At the r2SCAN level, S_P in Al2Ga4N5P in Cm (1-in-6 replacement) shows a unit-cell parameter a of 12.15 angstrom, a lattice parameter b of 3.269 angstrom, a unit-cell parameter c of 7.780 angstrom, a mean dopant–neighbour distance over the 4 closest atoms of 2.265 angstrom and a volumetric strain based on volume per atom of 0.300 %.
According to HSE06, a (101)-oriented Ga2V6C surface in I4/mmm (t_film = 13.2 Å) (remark: doubtful: it includes the strain energy of another functional's geometry) has an E_surf of 2.5 J m-2.
At the vdW-DF2 level, a (11-20)-oriented ZnNiY2O6 surface in R-3 (t_film = 8.1 Å) (remark: doubtful: it includes the strain energy of another functional's geometry) shows an E_surf of 1.0 J m-2.
According to PBEsol, Hg_Au in AuPt3Sr2Si4 in P-4m2 (1-in-4 replacement) has a density of states within about 0.4 eV of the Fermi energy of 0.413 states/eV per atom.
According to PBEsol, a film, in (010) orientation, of AlIrLa (ca. 8 Å thick, in the ordered crystal's own setting) has a density of states within about 0.2 eV of the Fermi energy of 0.706 states/eV per atom.
According to PET-OMat-S+D3(BJ) (machine-learned potential), In_i⁰ in InBa3Se4Cl in I4/mcm (36-site supercell, all Δμ = 0 relative to the elemental phases) (remark: doubtful) has an energy of formation of 2.0 eV.
According to r2SCAN+D3(BJ), V_Zn⁰ in ZnCdGeO4 in Cmcm (simulation box of 28 atoms) has a total spin moment m_s of the cell of 2 Bohr magnetons and a largest atomic spin magnetic moment of 0.347 Bohr magnetons.
According to r2SCAN, a (101)-oriented In4AuNi surface in P4/mmm (t_film = 14.6 Å) has an E_surf of 0.8 J m-2.
According to r2SCAN, the (11-20) surface of LaAu4AgGa2 in R-3m (4.4 Å film) has a calculated E_g of 0.0 eV.
At the HSE12s level, a (110)-oriented Zn3S2Se surface in Cmc2_1 (t_film = 7.6 Å) shows a calculated minimum direct energy gap of 3.696 eV.
At the HSE06 level, AuAgLa2Si2 in C2/m shows an average volume per atom of 23 Å^3/atom.
At the r2SCAN level, PdNb3 in Cmmm shows a unit-cell parameter a of 3.420 angstrom, a lattice parameter b of 4.406 angstrom, a unit-cell parameter c of 9.077 angstrom, a mass per unit volume of 9.353 g/cm³, a mean NN distance of 2.773 angstrom and a minimum interatomic distance of 2.767 angstrom.
At the r2SCAN+rVV10 level, ordered MoS0.5Te0.5Se in Pm shows an average volume per atom of 22 Å^3/atom.
At the optB88-vdW level, Pd_Ag in ZnAgBa4 in P4/mmm (with 25% palladium) shows a density of states within about 0.4 eV of the Fermi energy of 1.047 states/eV per atom.
At the r2SCAN+D3(BJ)-ATM level, a (001) slab of baryte (BaSO4) (t_film = 7.1 Å) shows an electron affinity of 0.9 eV.
According to r2SCAN+D3(BJ), V_Te⁰ in InAuTe2 in Pbcn (simulation box of 32 atoms) has a mean outward NN displacement Δr around the defect of -0.545 angstrom and a largest displacement magnitude among host-lattice atoms of 0.993 angstrom.
At the r2SCAN level, CoZr3Si3 in C2/m shows a unit-cell parameter a of 9.952 angstrom, a lattice parameter b of 3.842 angstrom and a unit-cell parameter c of 12.82 angstrom.
According to LDA, the (100) surface of K2CdCl4 in C2/m (11.5 Å film) (remark: doubtful: it includes the strain energy of another functional's geometry) has an E_surf of 0.2 J m-2.
At the HSE06 level, a (101)-oriented Ga2Co4Mn2C surface in I4/mmm (t_film = 12.6 Å) (remark: doubtful: the cells may be in different spin or electronic states, so their differences needn't come from the stated change) shows a density of states within about 0.2 eV of the Fermi energy of 0.161 states/eV per atom and a spin polarization near E_F of 84.23 %.
According to r2SCAN, a neutral Sb vacancy (5-fold site) in CaSb3 in C2/m (32-atom cell) has a density of states within about 0.4 eV of the Fermi energy of 0.218 states/eV per atom.
According to PBEsol, LaNaRb2F6 in I4/m has a unit-cell parameter a of 6.348 angstrom, a unit-cell parameter c of 9.231 angstrom, a mass per unit volume of 3.990 g/cm³, a mean NN distance of 2.416 angstrom and a minimum interatomic distance of 2.302 angstrom.
At the MACE-MPA-0 (machine-learned potential) level, a (100)-oriented PdK2S2 surface in Immm (t_film = 5.4 Å) shows an E_surf of 0.7 J m-2.
According to r2SCAN+rVV10, Sc_Cu in 3R-CuYO2 (1-in-7 replacement) has a ΔE_sub of -1.5 eV.
According to PBEsol, V_Sb⁰ (site 2 of 3) in Ga3AsSb2 in Pmm2 (24-site supercell, all Δμ = 0 relative to the elemental phases) has an energy of formation of 2.5 eV.
At the LDA level, the (010) surface of Ru3GaAl2 in Cmmm (6.3 Å film) (remark: doubtful: it includes the strain energy of another functional's geometry) shows an E_surf of 2.7 J m-2.
At the r2SCAN level, a (11-20)-oriented ordered Mg0.5Hg0.5Te surface in P3m1 (t_film = 9.2 Å) shows an IP of 5.7 eV.
At the HSE06 level, Sc2HfIn in P4/mmm (remark: doubtful: it includes the strain energy of another functional's geometry) shows a heat of formation of -0.3 eV/atom.
According to PBEsol, V_O⁰ in In2Y4O in I4/mmm (35-site supercell, all Δμ = 0 relative to the elemental phases) has an energy of formation of 6.3 eV.
According to HISS, Ga substituting for Pt in Sr2TiPtO6 in I4/m (1 in 4) has a calculated maximum bandgap in the neighbourhood of the Fermi energy of 3.281 eV, a calculated E_LUMO − E_HOMO of 0.000 eV and a largest atomic spin magnetic moment of 0.208 Bohr magnetons.
At the r2SCAN level, Sc2AsSe in R-3m shows a unit-cell parameter a of 3.862 angstrom, a unit-cell parameter c of 19.06 angstrom, a mass per unit volume of 4.935 g/cm³, a mean NN distance of 2.712 angstrom and a minimum interatomic distance of 2.685 angstrom.
According to HSE06, a (110)-oriented AuKRbAs surface in Ama2 (t_film = 9.7 Å) has a calculated minimum direct energy gap of 0.776 eV.
At the HSE12 level, a (100)-oriented Zn6S5Se surface in C2 (t_film = 11.5 Å) shows an electron affinity of 3.2 eV.